Computed values

a-InGaZnO (In:Ga:Zn = 2:1:3), O atom (neighbours Zn at 1.95 Å (which has 2 O), Zn at 2.06 Å (4 O), In at 2.23 Å (6 O), In at 2.28 Å (6 O); 3.77 Å from the defect) at an O vacancy holding one H (charge 0; as H on metal; the missing O was bonded to 1 In and 2 Zn; nearest metals Zn at 1.9 Å, In at 2.2 Å, Zn at 2.2 Å, In at 2.8 Å and Zn at 3.1 Å)
functional: r²SCAN
remark: a learned potential made the glass; it may ionize in a larger cell; this form is never the stable one in HSE06
net s spin on the atom (in its PAW sphere): 0.007 electrons
net p spin on the atom (in its PAW sphere): 0.046 electrons

a-InGaZnO (In:Ga:Zn = 1:4:1), O atom (neighbours Ga at 1.90 Å (which has 4 O), Zn at 1.99 Å (3 O), Zn at 2.12 Å (4 O), Ga at 2.34 Å (4 O); 2.42 Å from the defect) at an O vacancy (charge +1; the missing O was bonded to 2 Ga and 1 Zn; nearest metals Ga at 1.7 Å, Zn at 1.7 Å, Ga at 2.9 Å, Ga at 3.1 Å and Ga at 3.3 Å)
functional: HSE06 on r²SCAN geometries
remark: a learned potential made the glass; this form is never the stable one in HSE06
net s spin on the atom (in its PAW sphere): 0.018 electrons
net p spin on the atom (in its PAW sphere): 0.113 electrons

amorphous gallium zinc oxide with an atomic Ga:Zn ratio of 1:5, H atom (neighbours Zn at 1.65 Å (which has 2 O), Zn at 1.79 Å (3 O); nearest O at 2.67 and 2.68 Å) at an O vacancy holding one H (charge 0; as H on metal; the missing O was bonded to 1 Ga and 3 Zn; nearest metals Zn at 1.6 Å, Ga at 1.9 Å, Zn at 2.3 Å, Zn at 2.3 Å and Ga at 3.2 Å)
functional: HSE06 on r²SCAN geometries
remark: a learned potential made the glass; it may ionize in a larger cell; this form is never the stable one in HSE06
net s spin on the atom (in its PAW sphere): 0.052 electrons

amorphous Ga-Zn oxide (Ga:Zn = 1:1), Ga atom (neighbours O at 1.82, 1.83, 1.83 and 1.86 Å; nearest metal Ga at 3.00 Å; 4.67 Å from the defect) at an O vacancy holding one H (charge 0; as H on metal; the missing O was bonded to 3 Ga; nearest metals Ga at 1.9 Å, Ga at 2.0 Å, Ga at 2.4 Å, Zn at 2.9 Å and Zn at 3.4 Å)
functional: HSE06 on r²SCAN geometries
remark: a learned potential made the glass; it may ionize in a larger cell; this form is never the stable one in HSE06
net s spin on the atom (in its PAW sphere): 0.005 electrons
net p spin on the atom (in its PAW sphere): 0.003 electrons
net d spin on the atom (in its PAW sphere): 0.001 electrons

amorphous gallium zinc oxide with an atomic Ga:Zn ratio of 2:1, Ga atom (neighbours O at 1.88, 1.93 and 1.97 Å; H at 1.84 Å; nearest metal Ga at 2.93 Å; 1.84 Å from the defect) with the most spin in its sphere at an O vacancy with one H 3.0 Å away (charge 0; as H on metal; the missing O was bonded to 2 Ga and 2 Zn; the metals nearest to the vacant site are Ga at 1.9 Å, Zn at 2.1 Å, Ga at 2.1 Å, Zn at 3.2 Å and Ga at 3.2 Å)
functional: HSE06 on r²SCAN geometries
remark: a learned potential made the glass; this form is never the stable one in HSE06
net s spin on the atom (in its PAW sphere): 0.124 electrons
net p spin on the atom (in its PAW sphere): 0.107 electrons
net d spin on the atom (in its PAW sphere): 0.006 electrons

a-InGaZnO (In:Ga:Zn = 4:1:1), Ga atom (neighbours O at 1.81, 1.85 and 1.87 Å; nearest metal Zn at 2.67 Å; 1.96 Å from the defect) with the most spin in its sphere at an O vacancy (charge +1; the missing O was bonded to 2 In, 1 Ga and 1 Zn; nearest metals Zn at 1.9 Å, Ga at 2.0 Å, In at 2.5 Å, In at 2.7 Å and Ga at 3.2 Å)
functional: LAK on r²SCAN geometries
remark: a learned potential made the glass; the structure isn't a minimum in HSE06; this form is never the stable one in HSE06
net s spin on the atom (in its PAW sphere): 0.065 electrons
net p spin on the atom (in its PAW sphere): 0.102 electrons
net d spin on the atom (in its PAW sphere): 0.007 electrons

a-InGaZnO (In:Ga:Zn = 1:1:2), Ga atom (neighbours O at 1.81, 1.82 and 1.86 Å; nearest metal Ga at 2.85 Å; 1.35 Å from the defect) at an O vacancy with one H 3.4 Å away (charge 0; as H on metal; the missing O was bonded to 2 Ga and 1 Zn; the metals nearest to the vacant site are Ga at 1.3 Å, Ga at 2.0 Å, Zn at 2.6 Å, Zn at 3.1 Å and Zn at 3.4 Å)
functional: HSE06 on r²SCAN geometries
remark: a learned potential made the glass; this form is never the stable one in HSE06
net s spin on the atom (in its PAW sphere): 0.022 electrons
net p spin on the atom (in its PAW sphere): 0.059 electrons
net d spin on the atom (in its PAW sphere): 0.018 electrons

amorphous indium zinc oxide with an atomic In:Zn ratio of 2:1, O atom (neighbours Zn at 2.00 Å (which has 4 O), In at 2.08 Å (3 O), In at 2.10 Å (4 O); 3.73 Å from the defect) at an O vacancy holding one H (charge 0; as H on metal; the missing O was bonded to 2 In and 2 Zn; nearest metals Zn at 1.8 Å, Zn at 2.1 Å, In at 2.5 Å, In at 2.8 Å and In at 3.1 Å)
functional: LAK on r²SCAN geometries
remark: a learned potential made the glass; it may ionize in a larger cell; this form is never the stable one in HSE06
net s spin on the atom (in its PAW sphere): 0.008 electrons
net p spin on the atom (in its PAW sphere): 0.083 electrons

amorphous Ga-Zn oxide (Ga:Zn = 5:1), H atom (neighbours Ga at 1.57 Å (which has 3 O); nearest O at 2.26 and 2.42 Å) at an O vacancy with one H 2.5 Å away (charge 0; as H on metal; the missing O was bonded to 2 Ga and 1 Zn; the metals nearest to the vacant site are Ga at 1.7 Å, Ga at 1.8 Å, Zn at 2.4 Å, Ga at 2.9 Å and Ga at 3.1 Å)
functional: LAK on r²SCAN geometries
remark: a learned potential made the glass; this form is never the stable one in HSE06
net s spin on the atom (in its PAW sphere): 0.001 electrons

low-density non-crystalline InGaZnO$_{4}$ (mass density 4.75 g/cm³), O atom (neighbours Zn at 1.90 Å (which has 2 O), Zn at 1.99 Å (4 O), In at 2.21 Å (6 O); 2.29 Å from the defect) at an O vacancy holding one H (charge 0; as H on metal; the missing O was bonded to 1 In and 3 Zn; nearest metals Zn at 1.8 Å, Zn at 1.9 Å, In at 2.1 Å, Zn at 2.3 Å and Zn at 3.4 Å)
functional: r²SCAN
remark: a learned potential made the glass; this form is never the stable one in HSE06
net s spin on the atom (in its PAW sphere): 0.006 electrons
net p spin on the atom (in its PAW sphere): 0.066 electrons

a-InGaZnO (In:Ga:Zn = 10:1:1), O atom (neighbours In at 2.16 Å (which has 5 O), In at 2.30 Å (6 O), In at 2.30 Å (4 O), In at 2.40 Å (5 O), In at 2.48 Å (5 O); 2.68 Å from the defect) at an O vacancy holding one H (charge 0; as H on metal; the missing O was bonded to 2 In and 1 Ga; nearest metals Ga at 2.1 Å, In at 2.4 Å, In at 2.8 Å, In at 3.2 Å and In at 3.5 Å)
functional: r²SCAN
remark: a learned potential made the glass; it may ionize in a larger cell; this form is never the stable one in HSE06
net s spin on the atom (in its PAW sphere): 0.006 electrons
net p spin on the atom (in its PAW sphere): 0.041 electrons

a-InGaZnO (In:Ga:Zn = 3:1:1), H atom (neighbours Zn at 1.73 Å (which has 3 O), In at 1.98 Å (5 O); nearest O at 2.72 and 2.83 Å) at an O vacancy holding one H (charge 0; as H on metal; the missing O was bonded to 2 In and 2 Zn; nearest metals Zn at 1.9 Å, In at 2.3 Å, In at 2.3 Å, Zn at 2.5 Å and Zn at 3.1 Å)
functional: LAK on r²SCAN geometries
remark: a learned potential made the glass; it may ionize in a larger cell; this form is never the stable one in HSE06
net s spin on the atom (in its PAW sphere): 0.020 electrons